Computed values

Within RPBE, NbN (niobium mononitride) [Fm-3m] (under a constant hydrostatic pressure of 4 GPa, in tension along [111], other stresses relaxed, stress and strain counted from the hydrostatic state) (remark: in r2SCAN the structure is unstable, or nearly so, even before it's strained) is found to have a tensile stress (true) at 1% extension of 1.78 GPa, a tensile stress (true) at 2.5% extension of 4.65 GPa, a tensile stress (true) at 5% extension of 9.86 GPa, a tensile stress (true) at 7.5% extension of 14.3 GPa, a tensile stress (true) at 10% extension of 17.8 GPa and a tensile stress (true) at 12.5% extension of 19.9 GPa. CuBe [Pm-3m] (in tension along [111], other stresses relaxed) was studied in GGA-PBEsol (remark: past the first instability in r2SCAN), where its tensile stress (true) at 12.5% extension equals 23.1 GPa, its tensile stress (true) at 15% extension equals 25.0 GPa, its tensile stress (true) at 17.5% extension equals 26.3 GPa, its tensile stress (true) at 20% extension equals 27.0 GPa, its tensile stress (true) at 22.5% extension equals 27.4 GPa and its tensile stress (true) at 25% extension equals 27.4 GPa.